First-principles data

Nb₃Ag₂ (#139) / PET-MAD-S 1.6 (machine-learned potential) / bulk modulus 139 GPa
Ba₂LaFeO₆ (#225), point defect K_Ba, 1 out of 8 / DFT-PBEsol (remark: not the ground state) / net spin moment of the cell 13 μB / largest spin moment on one atom 2.290 μB
RuAl₈, (100) slab, thickness ≈ 13 Å, indexed as {110} in the underlying cubic cell, Co substituted for the outermost Al / DFT-r2SCAN / density of states within about 0.2 eV of the Fermi level 0.541 states/eV per atom / spin polarisation near the Fermi level -21.72 % / largest spin moment on one atom 1.990 μB
SrAu2Ga2Sn (P-3m1), (11-20) surface, 9.0 Å film / DFT-r2SCAN / density of states within about 0.2 eV of the Fermi level 0.387 states/eV per atom
SrCaZnP₂ (#36), (010)-oriented surface, 8.0 Å thin film / DFT (LDA) / electron affinity 2.2 eV
Rh₅SiGe₂ (#26) / DFT-HSE06 / density of states within about 0.4 eV of the Fermi level 0.369 states/eV per atom / energy of mixing from Rh5Si3 and Rh5Ge3 in the Pbam structure 13.30 meV/atom
Li6PO5Br (F-43m), neutral Li interstitial, 52-atom cell, from the pure elements / SevenNet-l3i5 (machine-learned potential) / formation energy 0.8 eV
Ba₄SbS₂ (#63), (110)-oriented surface, 8.9 Å thin film / r²SCAN+D4 (remark: doubtful: it includes the strain energy of another functional's geometry) / surface energy 0.5 J/m2